Relaxed structures from a DFT study of an N dangling bond (backed by two Si and one Ga) near the interface of Si3N4 on the polar faces of GaN

They can include metastable forms and reference structures, such as a clean host or a free molecule. Learned potentials proposed many of the starting structures, and made any amorphous part.

A periodic cell (Ga150H41N292Si100, charge -1), relaxed in HSE06:
583
Lattice="11.0371 11.4701 0 -11.9201 11.4701 0 -0.2932 -0.2245 23.9293" pbc="T T T"
H -4.227 10.298 0.02
H 7.242 10.302 0.023
N -1.757 12.702 0.443
N 9.721 12.702 0.446
N 0.03 6.629 0.54
N -0.41 18.1 0.536
N -2.295 4.405 0.683
N -2.735 15.876 0.682
N 0.763 3.567 0.833
N 2.167 8.858 0.839
N -0.939 9.636 0.79
N -7.173 11.087 0.772
N 4.306 11.088 0.776
N -4.924 13.436 0.815
N 6.554 13.435 0.818
N -8.08 14.184 0.834
N 3.399 14.185 0.835
N 0.323 15.037 0.832
N -5.786 16.452 0.761
N 5.691 16.451 0.759
N 1.726 20.328 0.836
N -1.381 21.106 0.79
N 3.057 5.777 0.885
N -3.172 7.358 0.928
N -6.212 8.079 0.898
N 5.266 8.079 0.9
N -10.234 11.903 0.86
N 1.245 11.902 0.861
N 2.616 17.247 0.883
N -3.614 18.828 0.927
N -4.059 10.402 1.008
N 7.418 10.402 1.011
Ga -2.246 10.973 1.319
Ga 9.231 10.972 1.319
Ga -3.178 13.969 1.252
Ga 8.299 13.97 1.253
Ga 0.404 1.682 1.361
Ga -0.527 4.876 1.414
Ga 4.755 6.261 1.417
Ga 1.78 7.03 1.369
Ga -1.343 7.84 1.353
Ga 0.841 10.183 1.397
Ga -5.389 11.74 1.447
Ga -0.038 13.152 1.36
Ga -6.227 14.644 1.407
Ga 5.25 14.644 1.408
Ga -0.967 16.345 1.412
Ga 4.313 17.732 1.416
Ga 1.34 18.5 1.366
Ga -1.784 19.31 1.35
Ga 0.4 21.653 1.394
Ga 2.584 4.082 1.465
Ga -3.632 5.563 1.456
Ga -7.56 9.339 1.492
Ga 3.917 9.339 1.495
Ga 6.088 11.741 1.451
Ga -8.542 12.372 1.45
Ga 2.935 12.372 1.453
Ga 2.142 15.553 1.465
Ga -4.072 17.032 1.456
Ga -4.477 8.615 1.562
Ga 7 8.614 1.562
N 0.354 1.744 3.338
N -0.512 4.834 3.336
N -1.373 7.847 3.314
N -2.259 10.939 3.298
N 9.219 10.939 3.299
N -0.087 13.213 3.337
N -3.122 13.976 3.269
N 8.356 13.977 3.271
N -0.953 16.303 3.334
N -1.814 19.316 3.312
N 2.569 4.001 3.407
N -3.603 5.551 3.377
N 4.816 6.317 3.387
N 1.69 7.091 3.355
N -7.568 9.365 3.411
N 3.909 9.364 3.414
N 0.814 10.123 3.368
N -5.387 11.665 3.399
N 6.091 11.666 3.404
N -8.443 12.418 3.402
N 3.034 12.418 3.405
N -6.266 14.732 3.368
N 5.212 14.733 3.369
N 2.128 15.471 3.407
N -4.045 17.02 3.377
N 4.375 17.788 3.386
N 1.249 18.56 3.352
N 0.372 21.593 3.366
N -4.475 8.613 3.465
N 7.003 8.613 3.466
Ga 0.802 3.511 3.999
Ga -2.267 4.27 3.983
Ga 3.024 5.806 3.981
Ga -0.053 6.602 4.02
Ga -3.127 7.336 4.021
Ga 2.12 8.862 4.027
Ga -0.95 9.648 3.982
Ga -4.022 10.429 4.011
Ga 7.455 10.427 4.01
Ga -10.237 11.923 3.985
Ga 1.24 11.922 3.988
Ga -1.829 12.708 3.995
Ga 9.65 12.708 3.993
Ga -4.907 13.466 3.957
Ga 6.571 13.467 3.957
Ga -8.018 14.204 4.028
Ga 3.459 14.204 4.03
Ga 0.36 14.98 3.999
Ga -2.709 15.738 3.982
Ga -5.817 16.499 4.022
Ga 5.662 16.501 4.022
Ga 2.583 17.277 3.98
Ga -0.494 18.071 4.017
Ga -3.569 18.804 4.019
Ga 1.681 20.332 4.023
Ga -1.391 21.117 3.978
Ga -6.248 8.084 4.06
Ga 5.229 8.083 4.061
Ga -7.133 11.158 4.057
Ga 4.343 11.157 4.06
N -2.264 4.276 5.933
N 3.021 5.805 5.947
N -0.952 9.648 5.938
N -4.913 13.457 5.927
N 6.565 13.457 5.93
N -2.706 15.744 5.932
N 2.581 17.275 5.945
N -1.394 21.116 5.936
N -1.387 1.223 5.955
N 0.808 3.512 5.953
N -5.363 5.033 5.962
N -0.068 6.584 5.965
N -3.135 7.345 5.96
N -6.251 8.096 5.992
N 5.226 8.095 5.994
N -9.348 8.874 5.969
N 2.128 8.875 5.974
N -4.024 10.414 5.958
N 7.453 10.413 5.961
N -7.135 11.159 5.997
N 4.342 11.158 6.001
N -10.233 11.927 5.957
N 1.245 11.927 5.961
N -1.828 12.693 5.955
N -8.018 14.213 5.977
N 3.46 14.212 5.978
N 0.367 14.98 5.953
N -5.805 16.502 5.962
N -0.508 18.052 5.962
N -3.578 18.813 5.958
Ga 0.379 1.732 6.621
Ga -2.717 2.494 6.586
Ga 2.577 4.023 6.601
Ga -0.5 4.79 6.594
Ga -3.594 5.555 6.568
Ga -6.695 6.3 6.601
Ga 4.783 6.297 6.603
Ga 1.711 7.085 6.598
Ga -1.376 7.881 6.611
Ga -4.474 8.627 6.584
Ga 7.003 8.623 6.58
Ga -7.583 9.372 6.615
Ga 3.892 9.37 6.617
Ga -10.67 10.15 6.618
Ga 0.804 10.151 6.629
Ga -2.264 10.911 6.62
Ga 9.215 10.911 6.612
Ga -5.359 11.679 6.605
Ga 6.117 11.679 6.601
Ga -8.473 12.435 6.622
Ga 3.002 12.435 6.625
Ga -0.064 13.201 6.628
Ga -3.158 13.96 6.591
Ga -6.245 14.711 6.595
Ga 5.231 14.714 6.594
Ga 2.134 15.494 6.6
Ga -0.942 16.258 6.593
Ga -4.037 17.021 6.567
Ga 1.271 18.554 6.595
Ga -1.818 19.346 6.603
N -2.722 2.498 8.538
N -0.488 4.793 8.544
N -3.599 5.566 8.503
N -6.691 6.289 8.546
N 4.787 6.287 8.548
N 1.716 7.088 8.538
N -4.482 8.63 8.523
N 6.995 8.626 8.523
N -3.163 13.965 8.538
N -6.253 14.705 8.543
N 5.225 14.708 8.543
N -0.93 16.261 8.54
N -4.042 17.034 8.502
N 1.274 18.558 8.535
N 0.385 1.73 8.59
N 2.577 4.019 8.557
N -1.37 7.91 8.558
N -7.586 9.357 8.551
N 3.89 9.355 8.555
N -10.665 10.144 8.584
N 0.81 10.148 8.597
N -2.267 10.91 8.572
N 9.213 10.909 8.571
N -5.372 11.665 8.56
N 6.105 11.664 8.562
N -8.475 12.435 8.573
N 3.004 12.436 8.578
N -0.054 13.198 8.595
N 2.135 15.489 8.556
N -1.814 19.373 8.551
Ga -2.274 4.302 9.132
Ga -0.057 6.605 9.145
Ga -3.145 7.358 9.128
Ga -6.243 8.084 9.145
Ga 5.231 8.08 9.146
Ga -2.717 15.766 9.133
Ga -0.497 18.069 9.141
Ga -3.588 18.821 9.125
Ga -1.394 1.228 9.194
Ga 0.833 3.515 9.241
Ga -5.351 5.018 9.161
Ga 3.012 5.799 9.204
Ga -9.344 8.859 9.222
Ga 2.128 8.861 9.229
Ga -4.034 10.402 9.214
Ga 7.442 10.396 9.191
Ga -7.156 11.143 9.184
Ga 4.317 11.14 9.18
Ga -1.837 12.693 9.213
Ga -4.927 13.445 9.2
Ga 6.55 13.45 9.19
Ga -8.022 14.218 9.219
Ga 3.454 14.221 9.217
Ga 0.389 14.984 9.242
Ga -5.793 16.483 9.163
Ga 2.571 17.27 9.201
Ga -0.943 9.691 9.315
Ga -10.216 11.91 9.274
Ga 1.262 11.912 9.288
Ga -1.375 21.147 9.284
N -3.134 7.375 11.039
N -3.578 18.845 11.038
N -1.419 1.242 11.133
N -2.28 4.338 11.055
N -5.336 4.982 11.11
N 3.005 5.801 11.149
N -0.061 6.635 11.063
N -6.233 8.043 11.079
N 5.245 8.043 11.081
N -7.201 11.094 11.112
N 4.281 11.088 11.115
N -1.853 12.711 11.136
N -2.722 15.811 11.05
N -5.78 16.449 11.112
N 2.564 17.272 11.145
N -0.502 18.104 11.059
N 0.828 3.528 11.235
N -9.333 8.832 11.177
N 2.143 8.832 11.184
N -4.053 10.394 11.165
N 7.428 10.392 11.159
N -10.216 11.891 11.24
N -4.929 13.43 11.161
N 6.55 13.43 11.157
N -8.026 14.224 11.17
N 3.455 14.226 11.17
N 0.388 15.003 11.232
N -0.936 9.753 11.335
N 1.279 11.895 11.264
N -1.37 21.209 11.315
Ga -2.706 2.563 11.7
Ga -0.517 4.868 11.655
Ga -3.606 5.625 11.72
Ga 4.798 6.244 11.712
Ga -6.681 6.25 11.709
Ga -1.389 7.908 11.739
Ga -4.478 8.594 11.706
Ga 6.997 8.582 11.707
Ga -7.544 9.285 11.748
Ga 6.034 11.625 11.718
Ga -3.142 14.025 11.713
Ga -0.964 16.334 11.658
Ga -4.047 17.085 11.721
Ga -1.83 19.363 11.734
Ga 0.354 1.708 11.839
Ga 1.673 7.051 11.822
Ga 3.927 9.277 11.753
Ga -5.44 11.627 11.753
Ga -0.096 13.182 11.844
Ga -6.255 14.677 11.784
Ga 5.223 14.686 11.777
Ga 1.233 18.522 11.817
Ga 2.608 4.047 11.925
Ga 9.127 10.999 11.862
Ga -8.444 12.424 11.864
Ga 3.046 12.43 11.86
Ga 2.16 15.522 11.922
Ga -10.55 10.105 12.002
Ga 0.913 10.102 12.017
Ga -2.376 11.03 12.001
H 0.217 1.515 13.384
H -8.314 12.564 13.437
H 3.326 12.587 13.447
H -0.206 13.007 13.387
N -2.974 14.441 13.549
N -2.531 2.944 13.552
N -0.677 5.186 13.589
N -3.393 5.764 13.634
N -6.466 6.086 13.604
N 5.018 6.087 13.607
N -1.482 7.793 13.63
N -4.497 8.258 13.591
N 6.982 8.277 13.598
N -5.887 11.462 13.572
N 5.666 11.472 13.551
N -1.123 16.675 13.587
N -3.834 17.25 13.633
N -1.923 19.29 13.631
N 1.401 7.122 13.745
N -7.42 8.671 13.74
N 4.06 8.666 13.745
N 0.958 18.602 13.739
N 2.949 4.274 13.804
N -3 11.558 13.792
N 2.507 15.739 13.799
N 8.584 11.465 13.94
N -6.35 14.592 13.879
N 5.133 14.592 13.87
H -0.013 4.521 14.009
N -9.916 9.812 13.959
N 1.574 9.806 13.968
H -0.463 16.007 14.014
Si -2.321 4.566 14.079
H -7.2 9.609 14.11
H 4.266 9.6 14.13
H -5.377 14.838 14.094
H 6.101 14.843 14.094
Si -2.768 16.044 14.088
Si -3.076 7.409 14.152
Si -5.983 7.596 14.193
Si 5.497 7.596 14.196
Si -3.518 18.885 14.15
Si -0.219 6.826 14.267
Si -0.661 18.304 14.263
Si -7.365 16.103 14.363
Si 4.107 16.106 14.358
H 0.46 2.648 14.47
Si 2.383 8.331 14.486
H 9.322 10.97 14.488
H 0.013 14.123 14.458
Si 1.945 19.808 14.478
Si -4.491 11.182 14.565
Si 6.959 11.177 14.623
Si -6.277 12.794 14.618
Si 5.154 12.796 14.581
Si -3.068 13.115 14.629
Si 8.397 13.182 14.716
N 0.11 14.871 15.148
N 0.558 3.391 15.164
Si 2.18 3.906 15.276
Si -10.576 10.597 15.255
Si 0.892 10.583 15.263
N -4.654 12.841 15.297
N 6.815 12.84 15.284
Si 1.73 15.371 15.268
N -10.394 12.272 15.518
N 1.066 12.264 15.499
N -2.268 4.319 15.746
N -0.791 10.599 15.699
N -1.241 22.115 15.681
N 2.921 14.199 15.844
N -2.704 15.811 15.753
N -1.375 1.832 15.911
N -5.78 7.639 15.903
N 5.7 7.64 15.907
N -3.009 7.844 15.859
N -4.888 10.175 15.897
N 6.59 10.171 15.929
N -7.261 11.942 15.924
N 4.212 11.927 15.904
N -1.828 13.295 15.876
N -8.554 14.212 15.858
N -3.448 19.328 15.858
N -0.388 6.779 16.017
N -0.829 18.254 16.014
N -7.218 16.298 16.095
N 4.258 16.288 16.089
Si -0.861 3.455 16.174
N -8.669 8.039 16.168
N 2.813 8.033 16.175
Si -0.583 12.232 16.246
Si -1.315 14.908 16.16
Si -0.093 0.802 16.284
Si -8.891 12.648 16.287
Si 2.559 12.637 16.274
H -2.427 5.11 16.355
N 1.949 5.248 16.41
Si -4.437 8.599 16.419
Si 7.04 8.585 16.438
H -2.828 16.604 16.363
N 1.507 16.716 16.402
Si -1.669 7.587 16.897
Si -7.095 7.924 16.895
Si 4.384 7.92 16.901
N -10.183 10.025 16.895
N 1.319 10.037 16.914
Si -6.189 10.861 16.896
Si 5.271 10.861 16.916
Si -2.11 19.05 16.896
Si -7.384 14.807 16.989
Si 4.083 14.797 16.979
H -5.505 13.518 17.056
H 5.964 13.509 17.062
Si 0.046 17.205 17.149
Si 3.444 5.389 17.207
Si 0.492 5.747 17.157
Si 3.002 16.855 17.201
Si -0.339 10.19 17.308
Si -0.797 21.665 17.299
N -7.223 9.573 17.519
N 4.26 9.565 17.53
N -0.41 4.209 17.616
Si -8.956 9.162 17.591
Si 2.527 9.158 17.606
N -0.854 15.668 17.606
N -6.223 13.825 17.72
N 5.24 13.814 17.717
H -4.664 6.047 17.84
H -5.11 17.52 17.845
N -1.151 8.901 17.949
N -9.33 12.827 17.932
N 2.142 12.819 17.925
N -1.611 20.38 17.937
N -0.14 0.31 18.006
N -0.589 11.778 17.999
N -2.073 6.431 18.09
N 4.066 6.693 18.105
N -4.39 8.767 18.141
N -2.518 17.9 18.089
N 3.623 18.161 18.096
N 3.503 4.002 18.212
N 7.089 8.765 18.153
N -5.066 11.583 18.169
N 6.404 11.586 18.175
N 3.056 15.465 18.202
H -9.874 12.086 18.344
H 1.556 12.095 18.313
N 0.61 6.736 18.594
H -3.151 13.599 18.614
N 0.163 18.206 18.584
H 8.299 13.61 18.687
Si -3.544 5.991 18.793
Si -3.987 17.458 18.796
Si -4.103 10.355 18.869
Si 7.37 10.358 18.877
Si -9.246 14.199 18.943
Si 2.233 14.189 18.935
Si -1.855 15.351 19.042
N -1.825 2.205 19.125
Si -1.414 3.888 19.052
Si -6.002 12.739 19.141
Si 5.458 12.743 19.15
N -2.273 13.67 19.121
N -3.12 4.425 19.338
N -9.366 8.841 19.327
N 2.12 8.838 19.341
N -3.561 15.894 19.338
Si -1.11 0.68 19.42
Si -0.908 6.513 19.375
Si -1.551 12.147 19.409
Si -1.35 17.976 19.373
N -2.497 10.663 19.503
N 8.98 10.669 19.498
Si -1.363 9.292 19.638
Si -1.808 20.763 19.635
Si -4.973 8.123 19.703
Si 6.507 8.12 19.715
Si 4.28 6.271 19.824
Si 3.837 17.745 19.815
Si 1.608 7.259 19.94
N -6.936 11.405 19.949
Si 1.164 18.73 19.927
N 1.297 3.028 19.967
N 4.541 11.395 19.956
N 0.868 14.495 19.97
N -0.548 4.976 20.079
N -8.115 13.767 20.136
N 3.383 13.753 20.113
N -0.987 16.439 20.072
N -3.979 6.858 20.243
N -6.488 16.369 20.181
N 4.987 16.37 20.176
N -4.418 18.326 20.247
N 2.569 5.856 20.277
N -1.578 7.77 20.323
N -6.579 7.922 20.26
N 4.901 7.92 20.271
N -4.836 9.749 20.309
N 6.644 9.749 20.316
N 2.126 17.327 20.266
N -2.019 19.239 20.316
Si -4.367 4.044 20.433
N -5.523 13.944 20.361
N 5.96 13.947 20.36
Si -4.806 15.508 20.433
N -9.776 11.785 20.505
N 1.702 11.784 20.509
Si 1.125 4.655 20.612
N -0.02 9.884 20.593
Si -9.754 10.058 20.569
Si 1.724 10.057 20.576
Si 0.687 16.123 20.607
N -0.463 21.355 20.584
Si -6.689 9.739 20.791
Si 4.787 9.734 20.8
Si -8.142 12.2 20.797
Si 3.335 12.195 20.799
Si -7.021 14.829 20.757
Si 4.457 14.829 20.752
N -0.483 0.93 21.14
Si 1.136 1.598 21.052
H -0.377 10.699 21.104
N -0.927 12.403 21.135
Si 0.693 13.066 21.051
H -0.819 22.167 21.1
Si -2.788 7.368 21.466
H 0.155 8.217 21.501
Si -3.225 18.838 21.465
N 0.257 18.827 21.545
H -0.288 19.686 21.494
N 0.699 7.357 21.553
N -8.332 9.883 21.661
N 3.147 9.882 21.671
Si -4.213 10.086 21.907
Si 7.267 10.086 21.913
N -4.114 4.298 22.172
N -3.545 11.742 22.153
N 7.934 11.742 22.154
N -4.552 15.765 22.172
N 0.773 4.825 22.323
N -3.281 8.735 22.322
N 8.204 8.735 22.321
N 0.335 16.295 22.318
N -1.935 6.021 22.362
N -5.943 10.144 22.393
N 5.537 10.143 22.401
N -7.396 15.098 22.416
N 4.077 15.097 22.411
N -2.372 17.491 22.359
Si -1.667 1.252 22.504
N 1.678 2.299 22.538
N -1.356 3.027 22.526
H -4.347 12.283 22.491
H 7.131 12.285 22.486
N -7.843 12.403 22.474
N 3.637 12.404 22.474
Si -2.108 12.722 22.499
N 1.237 13.767 22.538
N -1.795 14.498 22.525
H -5.99 6.112 22.561
H 5.499 6.114 22.564
Si -0.169 6.23 22.642
Si -0.607 17.7 22.638
Si -2.509 4.392 22.837
Si -2.947 15.861 22.835
Si -7.42 10.823 22.949
Si -6.128 16.185 22.938
Si 5.345 16.185 22.936
Si 0.381 3.348 23.041
Si 4.058 10.824 22.954
Si -8.489 13.871 23.041
Si 2.987 13.87 23.043
Si -0.06 14.818 23.039
H 1.928 8.635 23.748
H -1.301 9.395 23.701
H 1.487 20.106 23.746
H -1.744 20.866 23.701
H -3.514 7.294 23.849
H -6.463 7.908 23.81
H 5.012 7.908 23.812
H -3.957 18.763 23.848
